{"compound": "I in place of one Si atom 3.3 Å below the Ni/Si-terminated NiSi(010) surface", "system": "axes b < a < c", "method": "RPBE on rescaled rev-vdW-DF2 geometries", "remark": "the same calculation in rev-vdW-DF2 missed its lab check on pure metals", "ΔE for host + HI(g) → host with I replacing one Si + ½ H₂(g) + Si(s) [eV]": 3.94, "seg. energy (ref. like site at depth 5.0 Å, negative favors this site) [eV]": -0.10}
{"compound": "Pt in place of one Ti atom 1.3 Å below the Al-terminated Al3Ti(110) surface", "method": "rev-vdW-DF2", "remark": "this method missed its lab check on pure metals", "formation energy of substitutional Pt on the Ti site (referenced to the elemental solids) [eV]": -0.24, "seg. energy (ref. like site at depth 4.0 Å, negative favors this site) [eV]": 0.12}
{"compound": "C in place of one Rh atom 3.3 Å below the Si-terminated MnP-type RhSi(011) surface", "system": "axes b < a < c, C relaxes off the site", "method": "BEEF-vdW on rescaled rev-vdW-DF2 geometries", "remark": "the same calculation in rev-vdW-DF2 missed its lab check on pure metals; a whole plane shifted sideways, so it may depend on the slab's size", "substitutional incorporation energy (C supplied by gaseous CH₄ minus 2 H₂, displaced Rh going to crystalline Rh) [eV]": 4.93}
{"compound": "Ta in place of one Ti atom 1.8 Å below the Si-terminated C54-TiSi2(111) surface", "system": "axes a < b < c", "method": "r2SCAN+rVV10 on rescaled rev-vdW-DF2 geometries", "remark": "the same calculation in rev-vdW-DF2 missed its lab check on pure metals; the clean surface is partly reconstructed", "formation energy of substitutional Ta on the Ti site (referenced to the elemental solids) [eV]": 0.44, "seg. energy (ref. like site at depth 4.7 Å, negative favors this site) [eV]": 0.17}
{"compound": "N in place of one Ru atom 3.9 Å below the stepped Ru(10-15) surface", "system": "N relaxes off the site", "method": "r2SCAN+rVV10 on rescaled rev-vdW-DF2 geometries", "remark": "the same calculation in rev-vdW-DF2 missed its lab check on pure metals", "substitutional impurity formation energy (μ_N set by gaseous NH₃ minus 3/2 H₂, μ_Ru by bulk solid Ru) [eV]": 3.78}
{"compound": "N in place of one Mo atom 1.4 Å below the Mo(100) surface", "system": "N relaxes off the site", "method": "rev-vdW-DF2", "remark": "this method missed its lab check on pure metals; metastable, as a structure with a displaced host atom lies lower", "substitutional impurity formation energy (μ_N set by gaseous NH₃ minus 3/2 H₂, μ_Mo by bulk solid Mo) [eV]": 0.37, "seg. energy (ref. like site at depth 4.6 Å, negative favors this site) [eV]": -1.87}
{"compound": "zinc replacing one molybdenum atom 1.2 Å beneath the silicon-terminated (101̄1) face of hexagonal MoSi₂", "system": "Zn displaced from the lattice site after relaxation", "method": "RPBE on rescaled rev-vdW-DF2 geometries", "remark": "the same calculation in rev-vdW-DF2 missed its lab check on pure metals", "formation energy of substitutional Zn on the Mo site (referenced to the elemental solids) [eV]": 1.63, "seg. energy (ref. like site at depth 4.6 Å, negative favors this site) [eV]": -1.69}
{"compound": "substitutional C on one Si site 4.5 Å below the Si-terminated CoSi₂(111) surface", "method": "RPBE on rescaled rev-vdW-DF2 geometries", "remark": "the same calculation in rev-vdW-DF2 missed its lab check on pure metals; the thin clean slab is slightly more stable with its upper planes slid; a whole plane shifted sideways, so it may depend on the slab's size; in this small cell a structure with slid planes lies lower", "substitutional incorporation energy (C supplied by gaseous CH₄ minus 2 H₂, displaced Si going to crystalline Si) [eV]": 4.29}